formula & space group & system & theory & remark & result & lab value \\
\hline
CsFeI4 & P21/c & Se substituting for I (site 4 of 4), 1 in 16 & N12 & not the ground state & total magnetic moment per cell 19 Bohr magnetons; maximum spin magnetic moment on a single atom 3.400 Bohr magnetons & - \\
PtCaP & P-6m2, No. 187 & - & optB86b-vdW & doubtful: it includes the strain energy of another functional's geometry & formation energy per atom -1.15 eV atom⁻¹ & - \\
PtNi3 & Cmmm & neutral Ni-on-Pt antisite, 32-atom cell & r2SCAN+rVV10 & - & DOS within ~0.4 eV of E_F 1.099 states/eV per atom; spin polarization ratio near the Fermi energy -72.87 %; total magnetic moment per cell 22.6 Bohr magnetons; maximum spin magnetic moment on a single atom 0.875 Bohr magnetons & - \\
stannite ZnCu2SiTe4 & I-42m, No. 121 & - & HSE06 hybrid DFT & - & computed largest energy gap near the Fermi level 1.043 eV; computed energy gap between occupied and unoccupied states 1.043 eV & band gap = 1.47 eV (stannite, 300 K, direct) \\
AlTaB & Cmcm, No. 63 & (001) surface plane, 7.7 Å thick layer & HSE06 hybrid DFT & doubtful: it includes the strain energy of another functional's geometry & E_surf 2.63 J/m² & - \\
Ag3Cu7 & R-3m & Mg substituting for Ag (next to 9 Ag and 3 Cu), 16.7% Mg & GAM & - & DOS within ~0.4 eV of E_F 0.280 states/eV per atom & - \\
Sc5Sb3S & P-31m, No. 162 & nitrogen substitutional on sulfur, 1 in every 6 substituted & r2SCAN+SOC & - & DOS within ~0.4 eV of E_F 0.690 states/eV per atom & - \\
AlPd6Ba2Sb & R-3m, No. 166 & (11-20) surface plane, 6.8 Å thick layer & r2SCAN+SOC & doubtful: the cells may differ in a second way, such as a distortion that only some of them made, so their differences needn't come from the stated change & DOS within ~0.2 eV of E_F 0.392 states/eV per atom & - \\
Al2CuNi3Hf2 & P3m1, No. 156 & (11-20) surface plane, 8.2 Å thick layer & HSE06 hybrid DFT & - & vacuum work function 4.27 eV & - \\
Fe6YSi6 & P6/mmm, No. 191 & gallium substitutional on silicon (site 2 of 3), 1 in every 18 substituted & BEEF-vdW & - & DOS within ~0.4 eV of E_F 0.823 states/eV per atom; spin polarization ratio near the Fermi energy -35.49 %; total magnetic moment per cell 24.19 Bohr magnetons; maximum spin magnetic moment on a single atom 1.489 Bohr magnetons & - \\
AcOH & F-43m & (110) surface, 10.3 Å film & SCAN & doubtful: it includes the strain energy of another functional's geometry & E_surf 0.78 J/m² & - \\
Co3Si & Pmmn, No. 59 & (100) surface plane, 4.0 Å thick layer & HSEsol & - & total magnetic moment per atom 1.48 μB per atom & - \\
InTl4Br5 & I4/m, No. 87 & (110) surface plane, 22.0 Å thick layer & HISS+SOC & - & computed minimum vertical band gap 2.674 eV & - \\
Pd3Pt4Mn & C2/m, No. 12 & iron substitutional on palladium (next to 4 Mn and 8 Pt), 1 in every 12 substituted & r2SCAN meta-GGA & - & substitution energy -0.52 eV & - \\
InScY2Na4Se8 & C2/m, No. 12 & - & PET-OMat-S (machine-learned potential) & - & bulk modulus B 38 GPa & - \\
ZrYN2 & R-3m, No. 166 & hafnium substitutional on zirconium, 1 in every 7 substituted & SevenNet-l3i5 (machine-learned potential) & - & substitution energy -0.25 eV & - \\
Al2GaMg2 & P2/m, No. 10 & - & r2SCAN meta-GGA & - & mean atomic volume 18.4 Å³ per atom & - \\
Zr8Si & I4/mmm, No. 139 & - & HSE06 hybrid DFT & - & formation energy per atom -0.12 eV atom⁻¹ & - \\
Ga3Sr2 & Fdd2, No. 43 & germanium substitutional on gallium (10-fold site), 1 in every 18 substituted & r2SCAN meta-GGA & - & DOS within ~0.4 eV of E_F 0.455 states/eV per atom & - \\
InAu2 & I4/mmm, No. 139 & copper substitutional on gold, 1 in every 18 substituted & optPBE-vdW & - & DOS within ~0.4 eV of E_F 0.327 states/eV per atom & - \\
Zn2Pt3 & R-3m, No. 166 & (10-11) surface plane, 4.8 Å thick layer & DFT (PBEsol) & - & DOS within ~0.2 eV of E_F 0.664 states/eV per atom & - \\
Cu3Rh & I4/mmm, No. 139 & (100) surface plane, 5.5 Å thick layer & HSE06 hybrid DFT & doubtful: it includes the strain energy of another functional's geometry & E_surf 1.70 J/m² & - \\
AuPd4La2Sb3 & C222, No. 21 & platinum substitutional on palladium (site 2 of 3), 1 in every 12 substituted & DFT (PBEsol) & - & DOS within ~0.4 eV of E_F 0.467 states/eV per atom & - \\
MoKRbCl4Br2 & C2, No. 5 & - & HISS & - & computed band gap E_g 2.22 eV & - \\
Cu2BaO2 & I4_1/amd, No. 141 & - & SevenNet-0 (machine-learned potential) & - & formation energy per atom -1.38 eV atom⁻¹ & - \\
AgMgCl3 & R-3, No. 148 & neutral silver vacancy defect, periodic cell with 40 atoms & TM & - & total magnetic moment per cell 0.999 Bohr magnetons; maximum spin magnetic moment on a single atom 0.196 Bohr magnetons & - \\
Ti3WO8 & P2/m, No. 10 & - & HSE06 hybrid DFT & - & DOS within ~0.4 eV of E_F 0.334 states/eV per atom & - \\
ZnAgSc4 & P4/mmm, No. 123 & (101) surface plane, 9.4 Å thick layer & r2SCAN meta-GGA & - & DOS within ~0.2 eV of E_F 1.459 states/eV per atom & - \\
Bi2Pb4IBr & P2/m, No. 10 & - & HSE06 hybrid DFT & - & DOS within ~0.4 eV of E_F 0.043 states/eV per atom & - \\
Ca2SiS4 & Fddd & Y substituting for Ca, 1 in 8 & r2SCAN meta-GGA & - & cell length a 7.496 Å; cell length b 11.97 Å; unit cell dimension c 15.01 Å; average nearest-neighbor distance at the 6-coordinate dopant site 2.798 Å; ΔV/V (per-atom volumes) -0.642 % & - \\
Pr3Tl & Pm-3m & neutral Tl vacancy, 32-atom cell & HSE06 hybrid DFT & doubtful & total magnetic moment per cell 63.45 Bohr magnetons & - \\
Zn2HgMgSe4 & I-42m, No. 121 & bismuth substitutional on selenium, 1 in every 16 substituted & HSE06 hybrid DFT & doubtful: it includes the strain energy of another functional's geometry & substitution energy 2.92 eV & - \\